amorphous InGaZnO_x (In/Ga/Zn molar ratio 1/2/1), In atom (bonded to 5 O and 1 H; to 6 O without the defect; 1.85 Å from the defect) at an O vacancy with one H 2.3 Å away (charge -1; as H on metal; the missing O was bonded to 1 In, 2 Ga and 1 Zn; the metals nearest to the vacant site are Ga at 1.6 Å, In at 1.7 Å, Ga at 2.5 Å, Zn at 2.6 Å and In at 3.7 Å); r²SCAN (remark: such values missed their lab check, which had only other elements; a learned potential made the glass; metals trap two of the electrons, and in HSE06 such forms are almost never as stable as charge +1); C_Q(¹¹⁵In) 285 MHz; asymmetry parameter of the nuclear quadrupole interaction 0.74
molybdenum silicide Mo3Si in Pm-3n, added Mo atom, occupying a Si site after displacing its Si atom; PBEsol + dilute-defect thermodynamics (remark: not checked against measurements); E_f,eff (low T, stoichiometric composition) 7.90 eV
amorphous InGaZnO_x (In/Ga/Zn molar ratio 10/1/1), O atom (bonded to 3 In; to 4 In without the defect; 3.69 Å from the defect) at an O vacancy (charge +2; the missing O was bonded to 3 In and 1 Zn; nearest metals In at 2.0 Å, Zn at 2.2 Å, In at 2.2 Å, In at 2.9 Å and Zn at 3.1 Å); r²SCAN (remark: not checked against measurements; a learned potential made the glass; includes a lasting rearrangement of the glass; without the cell's charged background, about 0.2 eV higher per unit of positive charge; with the core hole its sign may differ); initial-state chemical shift of the O 1s binding energy from its mean in the defect-free film 0.04 eV; defect-induced initial-state shift in the O 1s binding energy of the same atom -0.47 eV
CH3CHCHC* → CH2CHCHC* + H* step on the (001) face of Al/Cu-terminated η2-CuAl, indexed with b < c < a; optB88-vdW//rev-vdW-DF2 (remark: the same calculation in rev-vdW-DF2 missed its lab check); transition-state energy relative to the adsorbed reactant 1.00 eV
cobalt silicide CoSi in P2_13, isolated 0.76 nm thick (111) slab, 12 atomic layers, inequivalent faces, top face Co-terminated and cut 0.71 Å above the next Si layer, with an ordered F overlayer of 3 atoms/nm² on the top face; r²SCAN (remark: magnetic here, unlike the bulk, perhaps spuriously); F height above the topmost atom of the film 1.37 Å; d_min(F_ads–Si) 1.64 Å
indium aluminum phosphide InAl3P4 in P-43m, Ru_Al defect, atomically ordered alloy; DD-RSH-CAM; emission FWHM at 300 K for electron capture in charge state +1 0.28 eV
monoclinic Ga2O3, (Zr_Ga + Zn_Ga) complex, charge +1, spin 1/2, on the Ga site with 4 O at a mean 1.84 Å and the Ga site with 6 O at a mean 2.00 Å, about C1 symmetry, nucleus: Ga with 6 O at 1.92 to 2.06 Å, 2.02 Å from the atom with the most spin; PBEsol on HSE06 geometries; spin density integrated over the atom's Voronoi cell -0.004 electrons
nickel silicide NiSi2 in Fm-3m, isolated 1.24 nm thick (111) slab, 12-atomic-layer slab, Si-terminated on both sides, unrelaxed spacing of 0.78 Å to the subsurface Ni layer, ordered N adlayer (8 atoms/nm²) on the top surface, T = 300 K, transport along [10-1], projected onto atomic spheres; r²SCAN (remark: the adsorbed layer is unstable against desorbing as molecules); relative contribution of atomic layer 12 from the top (silicon) to the ballistic conductance 8.6 %
La on Si's site near the interface of SiO2 on the polar faces of 4H-SiC, 3.0 Å into the amorphous SiO2 from interface 2, the C face, (000-1), of 4H-SiC against SiO2, at a site bonded to 1 C + 3 O; TASK (remark: one site in one model; includes a wider rearrangement of the stack; not converged with the cell's size; the same calculation in HSE06 missed its lab check); Fermi level above the 4H-SiC VBM at which charge states +1 and -1 have equal formation energy 1.42 eV
polar orthorhombic (Pca21) HfO2 with Al on 6.25% of the cation sites and H on 3.12% of the anion sites, unstressed, one Hf30Al2O62H2 special quasi-random structure, single-domain, long axis labelled 1, positive 3 along the polarization relative to the fluorite parent phase; r²SCAN (remark: not checked against measurements); C44 95 GPa; C55 76 GPa; C66 121 GPa
amorphous InGaZnO_x (In/Ga/Zn molar ratio 1/3/2), O atom (of a hydroxyl; neighbours Zn at 2.06 Å (which has 4 O), Ga at 2.07 Å (6 O), In at 2.50 Å (4 O); H at 0.971 Å; 0.97 Å from the defect) at interstitial H (charge -1; as a hydroxyl; nearest metals Ga at 2.4 Å, Zn at 2.5 Å, In at 2.6 Å, Zn at 2.8 Å and Zn at 2.8 Å); r2SCAN ΔSCF (remark: a learned potential made the glass; metals trap two of the electrons, and in HSE06 such forms are almost never as stable as charge +1; without the cell's charged background, about 0.2 eV higher per unit of positive charge); O 1s BE shift vs. mean O BE of the defect-free film 1.34 eV
Pca2₁ Hf0.5Zr0.5O2 with 6.25% Er on cation sites, compensated by vacancies on 1.56% of O sites, in-plane cell vectors of the polar phase's (111) plane scaled by +2% biaxial strain, own orientation of lowest energy, one special quasi-random Hf15Zr15Er2O63 cell; DFT-LDA (remark: not checked against measurements); min(a_pc, b_pc, c_pc) 5.053 Å; middle pseudocubic lattice parameter 5.075 Å; maximum pseudocubic lattice parameter 5.242 Å
m-HfO2(010) between two Mo(110) contacts (5.6 extra O/nm²), interstitial O (3.8 Å into the monoclinic HfO2(010) from the electrode's outer plane; nearest its centre are O at 0.0 Å, Hf at 2.1 Å and Hf at 2.1 Å) in a stack; PBEsol on r2SCAN geometries (remark: atoms' shifts narrowly missed their lab check; one small model of the interface; includes a wider rearrangement of the stack; atoms move off their sites); defect-induced initial-state O 1s CLS of a single atom at 3.4 Å from the centre of the defect -0.14 eV; defect-induced chemical shift of the oxygen 1s binding energy (initial state, one atom, lower-valued of 2 environments at 3.6 Å from the defect centre) -0.14 eV; defect-induced initial-state O 1s binding-energy shift for one atom 3.6 Å from the defect center (higher-valued of 2 site types at that distance) 0.00 eV; defect-induced initial-state Hf 4f CLS of a single atom at 3.6 Å from the centre of the defect -0.08 eV
Si2CN4 in Aea2, Re on Si's site; HSE; ZPL energy for electron capture by the +1 charge state 3.45 eV; lattice relaxation energy for electron capture by the +1 charge state 0.64 eV; mean phonon energy ħω for electron capture at q = +1 128 meV; configuration-coordinate crossing-point barrier for electron capture by the +1 charge state 3.08 eV; peak photon energy emitted if electron capture by the +1 charge state is radiative 2.81 eV; emission FWHM at 300 K for electron capture in charge state +1 0.68 eV
(101)-oriented alpha-cristobalite SiO2 with 4.9 Q3 Si-OH surface sites per nm², band of the O-H stretch of hydrogen-bonded OH bonded to Si (one mode per cell) at the reacting site before the step O-HfCl3* + H2Se → O-HfCl2(SeH)* + HCl (earlier: HfCl4 binds at O-H and loses Cl as HCl), simulation cell of 1.6 nm²; r2SCAN+rVV10 (remark: such values missed their lab check in r2SCAN+rVV10; rough for a hydrogen-bonded group); anharmonic wavenumber ν̃_anh (Morse approximation) 3417 1/cm
titanium substituting for Co at the Σ3 (112)[1-10] symmetric tilt grain boundary in fluorite CoSi2, 0.96 at/nm² of solute; r²SCAN (remark: not checked against measurements); most-stable-site segregation energy, bulk CoSi2 same-site reference, negative when bound -0.50 eV